{"compound": "TaNb4C4", "space_group": "I4/m", "method": "r²SCAN", "minimum niobium–carbon bond distance d_min [Å]": 2.12, "minimum tantalum–carbon bond distance d_min [Å]": 2.20}
{"compound": "rhombohedral Mn4TiS8", "space_group": "#166", "method": "r²SCAN", "minimum manganese–sulfur bond distance d_min [Å]": 2.39, "minimum titanium–sulfur bond distance d_min [Å]": 2.43}
{"compound": "trigonal RbKTeF6", "space_group": "#143", "method": "r²SCAN", "minimum tellurium–fluorine bond distance d_min [Å]": 1.98, "minimum potassium–fluorine bond distance d_min [Å]": 2.74, "minimum rubidium–fluorine bond distance d_min [Å]": 2.75}
{"compound": "tetragonal Ag2CdCl4", "space_group": "#121", "method": "r2SCAN+rVV10", "minimum cadmium–chlorine bond distance d_min [Å]": 2.48, "minimum silver–chlorine bond distance d_min [Å]": 2.58}
{"compound": "orthorhombic Pd6TeSe", "space_group": "#38", "method": "r²SCAN", "minimum palladium–selenium bond distance d_min [Å]": 2.58, "minimum palladium–tellurium bond distance d_min [Å]": 2.67}
{"compound": "tetragonal Ir2NbGa", "space_group": "#123", "method": "r²SCAN", "minimum iridium–gallium bond distance d_min [Å]": 2.61, "minimum iridium–niobium bond distance d_min [Å]": 2.80}
{"compound": "orthorhombic MoIr2Zn2", "space_group": "#65", "method": "r²SCAN", "first-neighbor distance r(Zn–Zn) [Å]": 2.64, "minimum iridium–zinc bond distance d_min [Å]": 2.65, "minimum molybdenum–iridium bond distance d_min [Å]": 2.69}
{"compound": "BaAg3Si", "space_group": "P4/nmm", "method": "r²SCAN", "minimum silver–silicon bond distance d_min [Å]": 2.58, "minimum barium–silver bond distance d_min [Å]": 3.38}
{"compound": "monoclinic RbCu2(SO4)2(OH)·H2O", "space_group": "#8", "method": "r²SCAN", "minimum hydrogen–oxygen bond distance d_min [Å]": 0.97, "minimum sulfur–oxygen bond distance d_min [Å]": 1.45, "minimum copper–oxygen bond distance d_min [Å]": 1.95, "minimum rubidium–oxygen bond distance d_min [Å]": 2.84}
{"compound": "Ca3Pd3Cu", "space_group": "Cmcm", "method": "r²SCAN", "minimum palladium–copper bond distance d_min [Å]": 2.54, "first-neighbor distance r(Pd–Pd) [Å]": 2.71, "minimum calcium–palladium bond distance d_min [Å]": 2.94}
{"compound": "orthorhombic Ba6Au5Sb", "space_group": "#71", "method": "r²SCAN", "minimum barium–gold bond distance d_min [Å]": 3.44, "minimum barium–antimony bond distance d_min [Å]": 3.52}
{"compound": "monoclinic CaSn(AsO4)2", "space_group": "#12", "method": "r²SCAN", "minimum arsenic–oxygen bond distance d_min [Å]": 1.64, "minimum tin–oxygen bond distance d_min [Å]": 2.01, "minimum calcium–oxygen bond distance d_min [Å]": 2.33}
{"compound": "monoclinic AuZn", "space_group": "#10", "method": "r²SCAN", "minimum gold–zinc bond distance d_min [Å]": 2.72}
{"compound": "tetragonal Ca5Hg3", "space_group": "#140", "method": "r²SCAN", "first-neighbor distance r(Hg–Hg) [Å]": 3.06, "minimum calcium–mercury bond distance d_min [Å]": 3.18}
{"compound": "monoclinic BaSr2RhO6", "space_group": "#14", "method": "r²SCAN", "minimum rhodium–oxygen bond distance d_min [Å]": 1.92, "minimum strontium–oxygen bond distance d_min [Å]": 2.47, "minimum barium–oxygen bond distance d_min [Å]": 2.52}
{"compound": "trigonal SrCa2Cl6", "space_group": "#162", "method": "r2SCAN+rVV10", "minimum calcium–chlorine bond distance d_min [Å]": 2.72, "minimum strontium–chlorine bond distance d_min [Å]": 2.90}
{"compound": "tetragonal Ti5Zn4Ga", "space_group": "#123", "method": "r²SCAN", "minimum titanium–zinc bond distance d_min [Å]": 2.78, "first-neighbor distance r(Ga–Ga) [Å]": 2.81}
{"compound": "orthorhombic Fe2Co3Si", "space_group": "#65", "method": "r²SCAN", "minimum cobalt–silicon bond distance d_min [Å]": 2.43, "minimum iron–cobalt bond distance d_min [Å]": 2.44}
{"compound": "monoclinic C22H34Cu2I2O4S4", "space_group": "#12", "method": "r2SCAN+rVV10", "minimum hydrogen–carbon bond distance d_min [Å]": 1.09, "first-neighbor distance r(C–C) [Å]": 1.39, "minimum carbon–oxygen bond distance d_min [Å]": 1.42, "minimum carbon–sulfur bond distance d_min [Å]": 1.82, "minimum copper–sulfur bond distance d_min [Å]": 2.27, "minimum copper–iodine bond distance d_min [Å]": 2.66}
{"compound": "tetragonal Sc2MgIr4Al", "space_group": "#123", "method": "r²SCAN", "minimum iridium–aluminum bond distance d_min [Å]": 2.68, "minimum scandium–iridium bond distance d_min [Å]": 2.68, "minimum magnesium–iridium bond distance d_min [Å]": 2.73}
{"compound": "AgBrF", "space_group": "C2/c", "method": "r²SCAN", "minimum silver–fluorine bond distance d_min [Å]": 2.08, "minimum silver–bromine bond distance d_min [Å]": 2.58}
{"compound": "trigonal Cs3CaZn2F9", "space_group": "#164", "method": "r²SCAN", "minimum zinc–fluorine bond distance d_min [Å]": 2.06, "minimum calcium–fluorine bond distance d_min [Å]": 2.28, "minimum cesium–fluorine bond distance d_min [Å]": 3.02}
{"compound": "trigonal LaYIr2Ga2", "space_group": "#164", "method": "r²SCAN", "minimum iridium–gallium bond distance d_min [Å]": 2.51, "minimum yttrium–gallium bond distance d_min [Å]": 3.05, "minimum lanthanum–iridium bond distance d_min [Å]": 3.26}
{"compound": "Rb3NdHo2Te6", "space_group": "C2/m", "method": "r2SCAN+rVV10", "minimum holmium–tellurium bond distance d_min [Å]": 3.09, "minimum neodymium–tellurium bond distance d_min [Å]": 3.17, "minimum rubidium–tellurium bond distance d_min [Å]": 3.57}